First-principles data

Q: What does DFT (r2SCAN) give for La$_{2}$Mg$_{12}$Ag$_{7}$ (#174)?
A: The La 5d electron count per atom (filled states) is 2.6, the occupied La 5d band centre relative to E$_{F}$ is -1.52 eV, the La 4f electron count per atom (filled states) is 0.1, the occupied La 4f band centre relative to E$_{F}$ is -1.36 eV, the Ag 4d electron count per atom (filled states) is 9.9 and the occupied Ag 4d band centre relative to E$_{F}$ is -5.33 eV.

Task: estimate the DFT (r2SCAN) result for ScTiAg$_{4}$Al$_{2}$ (#123).
Answer: Sc 3d electron count per atom (filled states) 2.0, occupied Sc 3d band centre relative to E$_{F}$ -2.24 eV, Ti 3d electron count per atom (filled states) 3.0, occupied Ti 3d band centre relative to E$_{F}$ -1.77 eV, Ag 4d electron count per atom (filled states) 9.7 and occupied Ag 4d band centre relative to E$_{F}$ -5.75 eV

Task: estimate the DFT (r2SCAN) result for Ag$_{2}$Au$_{3}$Zn$_{4}$ (#12).
Answer: Ag 4d electron count per atom (filled states) 9.9, occupied Ag 4d band centre relative to E$_{F}$ -5.24 eV, Au 5d electron count per atom (filled states) 9.8, occupied Au 5d band centre relative to E$_{F}$ -4.97 eV, Zn 3d electron count per atom (filled states) 10 and occupied Zn 3d band centre relative to E$_{F}$ -7.82 eV

Task: estimate the DFT (r2SCAN) result for Mn$_{2}$VGe (#225).
Answer: Mn 3d electron count per atom (filled states) 5.7, occupied Mn 3d band centre relative to E$_{F}$ -3.14 eV, V 3d electron count per atom (filled states) 4.0, occupied V 3d band centre relative to E$_{F}$ -2.35 eV, Ge 4s electron count per atom (filled states) 1.5 and occupied Ge 4s band centre relative to E$_{F}$ -10.20 eV

Task: estimate the DFT (r2SCAN) result for RbEuBeF$_{6}$ (#11).
Answer: F 2p electron count per atom (filled states) 5.6 and DOS-weighted average of E − E$_{VBM}$ over occupied F 2p states -2.49 eV

Q: What does DFT (r2SCAN) give for HfZr3Sb2 (P-4m2)?
A: The Sb 5p electron count per atom (filled states) is 3.6 and the occupied Sb 5p band centre relative to E$_{F}$ is -3.89 eV.

Q: What does r²SCAN+rVV10 give for C4H12AuN (P4/nmm)?
A: The N 2p electron count per atom (filled states) is 2.3, the DOS-weighted average of E − E$_{VBM}$ over occupied N 2p states is -7.30 eV, the H 1s electron count per atom (filled states) is 0.7, the DOS-weighted average of E − E$_{VBM}$ over occupied H 1s states is -6.50 eV, the Au 5d electron count per atom (filled states) is 9.9 and the DOS-weighted average of E − E$_{VBM}$ over occupied Au 5d states is -1.15 eV.

Task: estimate the DFT (r2SCAN) result for Pd$_{3}$Sb$_{2}$Se$_{2}$ (#12).
Answer: Se 4p electron count per atom (filled states) 4.4 and occupied Se 4p band centre relative to E$_{F}$ -3.41 eV